compound  system  theory  remark  result
Si3Ge (P-4m2) with Al on 6.25% of the Ge sites (7.5×10²⁰ cm⁻³)  ordered alloy, periodic array of neutral dopants, at the undoped r2SCAN lattice, no spin-orbit coupling  HSE06 on r2SCAN geometries  this method missed its lab check  rigid-band m*_opt of the dopant-free host at matched hole concentration 0.348 m₀; unscreened plasma energy Ep for an equal density of holes in the frozen band structure of the undoped crystal 1.73 eV
Si3Ge (P-4m2) with Bi on 0.694% of the Si sites (2.5×10²⁰ cm⁻³)  ordered alloy, periodic array of neutral dopants, site beside 2 Si and 2 Ge, at the undoped r2SCAN lattice, site symmetry mm2, no spin-orbit coupling  TASK on r2SCAN geometries  the same calculation in HSE06 missed its lab check; another form is close in energy, and other methods may prefer it  optical effective mass of the undoped host in the rigid-band approximation at the same electron concentration 0.448 m₀; bare plasma frequency ωp of the pristine host under rigid-band n-type doping to the same carrier density 0.880 eV
Si3Ge (P-4m2) at a substitutional Bi doping level of 1.5×10²¹/cm³ (12.5% of Ge positions)  ordered alloy, periodic array of neutral dopants, at the undoped r2SCAN lattice, no spin-orbit coupling  LAK on r2SCAN geometries  the same calculation in HSE06 missed its lab check  optical effective mass of the undoped host in the rigid-band approximation at the same electron concentration 0.473 m₀; bare plasma frequency ωp of the pristine host under rigid-band n-type doping to the same carrier density 2.10 eV
2H-WS2 (P63/mmc) with Ta on 2% of the W sites (3.7×10²⁰ cm⁻³)  bulk layered crystal, periodic array of neutral dopants, at the undoped r2SCAN+rVV10 lattice, no spin-orbit coupling  r2SCAN on r2SCAN+rVV10 geometries  the same calculation in HSE06 missed its lab check  rigid-band m*_opt of the dopant-free host at matched hole concentration 0.712 m₀; unscreened plasma energy Ep for an equal density of holes in the frozen band structure of the undoped crystal 0.844 eV
hexagonal 2H-MoSe2 (P63/mmc) with Mo sites 3.12% occupied by Nb (5.0×10²⁰ dopants/cm³)  bulk layered crystal, periodic array of neutral dopants, at the undoped r2SCAN+rVV10 lattice, no spin-orbit coupling  TASK on r2SCAN+rVV10 geometries  the same calculation in HSE06 missed its lab check  rigid-band m*_opt of the dopant-free host at matched hole concentration 0.947 m₀; unscreened plasma energy Ep for an equal density of holes in the frozen band structure of the undoped crystal 0.857 eV
2H-MoSe2:As (P63/mmc, 6.25% Se-site substitution, [As] = 2.0×10²¹ cm⁻³)  bulk layered crystal, periodic array of neutral dopants, at the undoped r2SCAN+rVV10 lattice, no spin-orbit coupling  HSE06 on r2SCAN+rVV10 geometries  this method missed its lab check; the sampled k-points may miss some valleys  Drude effective mass of the pure host with as many valence-band holes on a homogeneous negative background 0.940 m₀; bare plasma energy of the undoped host with the same number of holes in jellium 1.72 eV
2H-MoSe2 (P63/mmc) with Br on 1.56% of the Se sites (5.0×10²⁰ cm⁻³)  bulk layered crystal, periodic array of neutral dopants, at the undoped r2SCAN+rVV10 lattice, no spin-orbit coupling  LAK on r2SCAN+rVV10 geometries  the same calculation in HSE06 missed its lab check  optical effective mass of the undoped host in the rigid-band approximation at the same electron concentration 0.668 m₀; bare plasma frequency ωp of the pristine host under rigid-band n-type doping to the same carrier density 1.02 eV
hexagonal 2H-MoSe2 (P63/mmc) with Mo sites 2% occupied by Ta (3.2×10²⁰ dopants/cm³)  bulk layered crystal, periodic array of neutral dopants, at the undoped r2SCAN+rVV10 lattice, no spin-orbit coupling  r2SCAN on r2SCAN+rVV10 geometries  the same calculation in HSE06 missed its lab check  rigid-band m*_opt of the dopant-free host at matched hole concentration 0.960 m₀; unscreened plasma energy Ep for an equal density of holes in the frozen band structure of the undoped crystal 0.681 eV